DFT results

PBE0-D3(BJ)//ωB97X-D3(BJ) run on the gas-phase dissociation Pt(CO)2(NH3) → Pt(CO)2 + NH3 (remark: not checked against measurements) finished: dissociation energy at 0 K = 0.51 eV
non-spin-polarized r2SCAN+rVV10//rev-vdW-DF2 run on reaction CNH2* → NH2* + C* on Al3Ta(110) (remark: the same calculation in rev-vdW-DF2 missed its lab check; these minima needn't be the lowest) finished: ΔE‡_fwd relative to the local minimum adjoining the TS on the reactant side = 0.780 eV, barrier of the reverse reaction from the nearest minimum on the product side of the transition state = 2.070 eV
r2SCAN+rVV10 run on wz-Al₀.₈₃Sc₀.₁₇N with a cation-site In concentration of 4.17%, 0 GPa, Al₃₈Sc₈In₂N₄₈ quasirandom supercell, single configuration finished: effective coordination number of nitrogen = 3.8, mean N bond length = 1.923 Å
r2SCAN+rVV10 run on lithium- and hafnium-codoped wurtzite AlN, with 2.08% and 4.17% of cation sites occupied, respectively, fully relaxed, single Al₄₅Hf₂LiN₄₈ SQS, single domain finished: clamped-ion contribution to the piezoelectric constant e33 = -0.44 C/m2, e33 (internal-strain contribution) = 2.16 C/m2, clamped-ion C33 = 454 GPa
DFT (r2SCAN) run on amorphous In-Ga-Zn oxide (In:Ga:Zn = 3:2:1), O atom (bonded to 2 In and 1 Ga at 1.85 to 2.18 Å), defect-free, quenched sample 2 (remark: such values missed their lab check; a learned potential made the glass) finished: C_Q (e²qQ/h) of ¹⁷O = 5.45 MHz, EFG asymmetry parameter η = 0.19
r2SCAN+rVV10 run on polar Pca2₁ phase of Hf₀.₅Zr₀.₅O₂ with 9.38 cat.% Ce, 0 GPa, Zr₁₅Hf₁₄Ce₃O₆₄ quasirandom supercell, single configuration finished: a = 5.279 Å, lattice constant b = 5.081 Å, cell length c = 5.109 Å
r2SCAN+rVV10 run on bare Ru(10-10), reaction SiMe3(NMe2) → SiMe3* + NMe2* (SiMe3(NMe2) = (dimethylamino)trimethylsilane), 0.92 nm² cell (remark: r2SCAN+rVV10's magnetism here may be an artefact) finished: d_TS(Si–N) of the bond cleaved in the reaction = 2.09 Å, lower bound on the magnitude of the imaginary vibrational frequency at the transition state = 60 cm-1
PBE0-D3(BJ) run on gaseous Ca(NMe2)2 finished: μ = 3.46 D, energy of the highest-lying occupied molecular orbital = -4.85 eV, computed HOMO-LUMO separation = 3.45 eV, zero-point vibrational energy (ZPVE) = 417.5 kJ mol⁻¹, S⦵(298 K) = 429 J/(mol K), wavenumber of the strongest IR-active mode in the harmonic approximation = 2914 cm-1
DFT (r2SCAN) run on an O vacancy in amorphous InGaZnO4, mean over samples (remark: a learned potential made the glass; not checked against measurements; the RPA puts such levels lower in energy) finished: defect level +2/0 below E_C (positive = below the CBM), with each charge state at its minimum-energy site = -0.42 eV
r2SCAN-D4//PBE0-D3(BJ) run on gaseous NbCl5, 10 Pa in N₂ carrier gas at 100 Pa (remark: not checked against measurements) finished: log10 of the monomeric fraction of all formula units in equilibrium at 100 °C = 0.0, log10 of the monomeric fraction of all formula units in equilibrium at 200 °C = 0.0, log10 of the monomeric fraction of all formula units in equilibrium at 300 °C = 0.0, log10 of the monomeric fraction of all formula units in equilibrium at 400 °C = 0.0
rev-vdW-DF2 run on SiH3N(CH3)2 adsorbed on Si-terminated C54-TiSi2(111) (remark: some starts fell apart, so it may be short-lived) finished: ΔZPE of adsorption = 0.01 eV, net Bader charge of the adsorbate = -0.58 e, ΔΦ_ads at an area of 1.36 nm² per adsorbate = -0.67 eV, upper end of the adsorbate's harmonic vibrational spectrum = 3021 cm-1
rev-vdW-DF2 run on antimony substituting for tin in a free-standing black-phosphorus-like puckered SnSe monolayer (remark: one charge is never the lowest in HSE06 (negative U); such values missed their lab check) finished: (0/+1) CTL above the VBM = 0.83 eV, donor ionization energy (0/+1) = 0.18 eV, ε(+1/0) − E_vac = -3.71 eV, acceptor ionization energy (-1/0) = 0.72 eV, (-1/0) CTL below the CBM = 0.30 eV, ε(0/-1) − E_vac = -3.82 eV
DFT (r2SCAN) run on vacancy-compensated Pb-doped ZrO₂ (monoclinic, P21/c) with 9.38% Pb on cation sites and 4.69% vacancies on O sites, 0 GPa, Zr₂₉Pb₃O₆₁ quasirandom supercell, single configuration (remark: not checked against measurements) finished: smallest pseudocubic lattice constant = 5.117 Å, intermediate axis length of the pseudocubic unit cell = 5.281 Å, long-axis lattice parameter of the pseudocubic cell = 5.338 Å
r2SCAN+rVV10 run on amorphous Si₂₈B₆P₄O₇₅ (BPSG, 3 B : 2 P : 14 Si), reaction P=O + HF → P(F)-OH of one molecule with one P=O bond, at one 1.45 Å bond picked as typical, with the attacked P bonded to O at 1.45, O at 1.57, O at 1.57 and O at 1.58 Å, and the double bond's O to P at 1.45 Å, the 2nd of 2 such (remark: this method missed its lab check on reaction energies; the glass is a bond-switching model) finished: G(products) − G(reactants) at 25 °C with each gas at 1 bar = 0.18 eV, G(products) − G(reactants) at 400 °C with each gas at 1 bar = 0.78 eV, G(products) − G(reactants) at 900 °C with each gas at 1 bar = 1.54 eV
transition-state theory on HSE06-D3(BJ)//r2SCAN+rVV10 run on native oxide of molybdenum, modeled as amorphous MoO₃ with 4.1 OH per nm², (cyclopentadienyl)trimethoxohafnium adsorbed, 1.46 nm² supercell (remark: not checked against measurements; includes a rearrangement of the surface; one patch of a glass that a learned potential made) finished: Arrhenius activation energy E_a,des for desorption of the intact molecule, T = 250 °C = 1.44 eV, decadic logarithm of the molecular desorption rate constant in s⁻¹ at 150 °C = 5.3, decadic logarithm of the molecular desorption rate constant in s⁻¹ at 250 °C = 8.6, decadic logarithm of the molecular desorption rate constant in s⁻¹ at 350 °C = 10.8, decadic logarithm of the molecular desorption rate constant in s⁻¹ at 450 °C = 12.4
DFT (LDA) run on Y-substituted rutile TiO₂ (8-f.u. supercell, 2 Y_Ti, 1 oxygen vacancy), +2% biaxially strained (110) film, most stable arrangement identified, orthorhombic Imm2, axes as in ideal rutile, taking a ≤ b, single-domain state at constant strain and 0 K (remark: the same calculation in r2SCAN+rVV10 missed its lab check; for one orientation of the dopants; r2SCAN+rVV10 missed a lab check of how strain shifts anatase's soft mode; undoped rutile TiO2 comes out much too soft) finished: induced OOP polarization at 1 MV/cm (dielectrically softer sense) = 1.20 μC/cm2, electrostatic energy density stored at 1 MV/cm in the dielectrically softer direction along the film normal = 0.60 J/cm³
hybrid DFT (HSE06) run on alpha-quartz O₂Si, germanium-on-silicon substitution adjacent to interstitial oxygen, charge +1, spin 1/2, about C1 symmetry, nucleus: O with 1 Si at 1.64 Å and 1 Ge at 1.70 Å, 2.63 Å from the atom with the most spin finished: spin-up minus spin-down p occupation in the atom's PAW sphere = 0.021 electrons
ωB97M-V//r2SCAN+rVV10 run on Cl-covered monoclinic HfO₂(-111), 9.2 Cl atoms/nm², reaction Hf* + Cl* + HNMe2(g) → Hf(NMe2)* + HCl(g) at a top Hf atom (originally bonded to 4 O and 3 Cl), 1.31 nm² surface cell (remark: not checked against measurements; includes the strain of a crowded layer; may include a rearrangement of the surface) finished: energy of reaction for ligand uptake = 0.57 eV
rev-vdW-DF2 on r2SCAN+rVV10 geometries run on single Au adatom on freestanding monolayer graphene with a divacancy edged by 4 alternating N and O dopants (remark: the same calculation in r2SCAN+rVV10 missed its lab check) finished: binding energy at the global-minimum site with respect to the free atom, positive if bound = 0.80 eV, E_TS (through-sheet penetration, free atom = 0) = 0.20 eV, energy relative to an adatom on the pristine sheet at its deepest site = -0.43 eV, ΔE_TS for passing through the sheet (ref. adatom on pristine sheet) = 0.58 eV
harmonic transition-state theory on rev-vdW-DF2 run on AlI₃ + CoCl₂ → AlClI₃ + CoCl reaction with all species adsorbed on Al/Co-terminated CoAl(110) (remark: this method missed its lab check on barriers; an adsorbate has partly split; close to its periodic image, so may depend on the cell's size; only an estimate, as no saddle converged) finished: log10 of the forward rate coefficient in s⁻¹ per surface site at 200 °C, for unit coverages of the reactants = 7.4, log10 of the forward rate coefficient in s⁻¹ per surface site at 300 °C, for unit coverages of the reactants = 8.5, log10 of the forward rate coefficient in s⁻¹ per surface site at 400 °C, for unit coverages of the reactants = 9.2
r2SCAN+rVV10//rev-vdW-DF2 run on AlH(CH₃)Br(ads) on Al₃Ti(110) with Al termination (remark: the same calculation in rev-vdW-DF2 missed its lab check on binding energies) finished: Gibbs free energy change on adsorption (harmonic) at 200 °C and 10 Pa = -0.68 eV, Gibbs free energy change on adsorption (harmonic) at 300 °C and 10 Pa = -0.41 eV, Gibbs free energy change on adsorption (harmonic) at 400 °C and 10 Pa = -0.14 eV
r2SCAN+rVV10 run on Ta adatom on freestanding h-BN (monolayer) with a Stone-Wales bond-rotation defect, at the top of the penetration barrier (remark: the atom heals the defect; the saddle is unconfirmed) finished: h above the central plane of the sheet = 1.77 Å, Bader charge on the Ta atom = 0.79 e, local magnetic moment on the Ta atom from Hirshfeld partitioning = 0.93 μB, total magnetic moment = 1 μB, r_min(Ta–N) = 2.15 Å, r_min(Ta–B) = 2.23 Å
r2SCAN+rVV10 with HSE06 band edges run on 3R-MoS₂ (R3m), chlorine in an interstitial position (remark: a lower state may be missing) finished: (-1/+1) CTL above the VBM = 0.73 eV, (-1/+1) CTL below the CBM = 0.70 eV
scalar-relativistic Hartree-Fock run on an isolated pair of neutral Zr and Xe atoms, lowest electronic state found, relative to the separate atoms (remark: not checked against measurements) finished: interaction potential at an internuclear distance of 0.35 Å = 8402.0 eV, interaction potential at an internuclear distance of 0.4 Å = 5770.0 eV, interaction potential at an internuclear distance of 0.45 Å = 4147.5 eV, interaction potential at an internuclear distance of 0.5 Å = 3090.1 eV, interaction potential at an internuclear distance of 0.6 Å = 1796.1 eV, interaction potential at an internuclear distance of 0.7 Å = 1057.0 eV
scalar-relativistic r2SCAN run on neutral Na atom interacting with a neutral Pb atom in vacuum, ΔE = E_pair − ΣE_atom, lowest electronic state identified (remark: not checked against measurements; lacks spin-orbit coupling, which matters here) finished: interaction potential at an internuclear distance of 0.9 Å = 186.8 eV, interaction potential at an internuclear distance of 1 Å = 120.8 eV, interaction potential at an internuclear distance of 1.1 Å = 77.76 eV, interaction potential at an internuclear distance of 1.2 Å = 50.69 eV, interaction potential at an internuclear distance of 1.3 Å = 33.57 eV, interaction potential at an internuclear distance of 1.4 Å = 22.57 eV
DFT (r2SCAN) run on N₃Nb₄ (I4/mmm), Al impurity, chemical potentials bounded by the elemental phases or spontaneous vacancy formation, competing compounds not considered (remark: not checked against measurements) finished: equilibrium interstitial diffusion activation energy Q in the Nb-rich limit, measured from its lowest-energy site = 7.37 eV, equilibrium interstitial diffusion activation energy Q in the N-rich limit, measured from its lowest-energy site = 9.00 eV
r2SCAN+rVV10 run on a free-standing (010) film of 6 cation layers cut from monoclinic (P21/c) Hf0.5Zr0.5O2, Hf and Zr in alternate planes, with 1 H2O taken up on each face per 27 Å² cell (remark: not checked against measurements; sensitive to the arrangement of H) finished: Δd_1,2/d_bulk (cation layers counted from the higher-vacuum-level face) = 0.0 %, Δd_2,3/d_bulk (cation layers counted from the higher-vacuum-level face) = 0.3 %, Δd_3,4/d_bulk (cation layers counted from the higher-vacuum-level face) = -0.1 %, Δd_4,5/d_bulk (cation layers counted from the higher-vacuum-level face) = 0.3 %, Δd_5,6/d_bulk (cation layers counted from the higher-vacuum-level face) = 0.0 %
DFT-PBEsol run on polar Pca2₁ ZrO₂ containing Mg on 3.12% of cation sites together with compensating O-site vacancies on 1.56% of O sites, (111) film, ε_xx = ε_yy = -2%, single SQS cell (Zr₃₁MgO₆₃) (remark: not checked against measurements) finished: a = 5.204 Å, lattice constant b = 5.022 Å, cell length c = 5.050 Å
harmonic transition-state theory on rev-vdW-DF2 run on Zn(C₂H₅)₂* dissociation into Zn(C₂H₅)* and C₂H₅* on Cl-precovered Rh(111) (6.0 Cl/nm²), surface cell area 1.01 nm² (remark: this method missed its lab check on clean surfaces' barriers; may be too fast, as any rise to the separated fragments isn't counted) finished: log10 of the rate constant of the forward reaction in s⁻¹ at 200 °C = 12.4, log10 of the rate constant of the forward reaction in s⁻¹ at 300 °C = 12.5, log10 of the rate constant of the forward reaction in s⁻¹ at 400 °C = 12.6
rev-vdW-DF2 run on reaction Co(Cp)* → Co(cyclo[CCHCHCHCH])* + H* on Co/Si-terminated CoSi(100) precovered with 13.7 Si per nm², surface cell area 1.17 nm² (remark: this method missed its lab check on clean surfaces' barriers; the surface itself rearranges; the layer rearranges into a higher form than its reference, and a lower one may exist) finished: E_TS − E_IS, with the adsorbed reactant as initial state = 1.83 eV
hybrid DFT (HSE06) run on monoclinic HfO₂, space group P21/c, with Al on 6.25% and Ta on 6.25% of cation sites, 0 GPa, Hf₂₈Al₂Ta₂O₆₄ quasirandom supercell, single configuration (remark: not checked against measurements) finished: direction-averaged optical permittivity = 4.27
DFT (r2SCAN) run on amorphous multicomponent oxide with In, Ga and Zn cations in a mole ratio of 3:1:1, In atom (neighbours O at 2.11, 2.12, 2.17, 2.18 and 2.22 Å; nearest metal Ga at 3.00 Å; 2.24 Å from the defect) at an O vacancy (charge +1; the missing O was bonded to 4 In; nearest metals In at 2.1 Å, In at 2.2 Å, In at 2.6 Å, In at 2.6 Å and In at 3.7 Å) (remark: a learned potential made the glass; the structure isn't a minimum in HSE06; it may ionize in a larger cell; this form is never the stable one in HSE06) finished: spin-up minus spin-down s-electron count in the atomic PAW sphere = 0.027 electrons, on-site p spin magnetisation within the PAW radius = 0.018 electrons, spin-up minus spin-down d occupation in the atom's PAW sphere = 0.005 electrons